Computed values

At the HSE06 hybrid DFT level, MoFe3Si2 (P4/mmm) (+1.6% uniaxial strain along [001]) shows a lowest q = 0 optical phonon frequency ν_opt (minus sign if imaginary) of 145.7 cm^-1.
At the r2SCAN meta-GGA level, NiCu2In4 (R-3m, #166) (keeping the NiAu2In4 lattice) shows a lowest q = 0 optical phonon frequency ν_opt (minus sign if imaginary) of 57.89 cm^-1.
At the SevenNet-l3i5 (machine-learned potential) level, KB2BiO6 (R-3, #148) (remark: without LO-TO splitting) shows a highest optical phonon frequency at Γ of 1126 cm^-1.
At the DFT (PBEsol) level, Zn2Sc3InO8 (R-3m, #166) shows a volume per atom of 12.0 Å3/atom.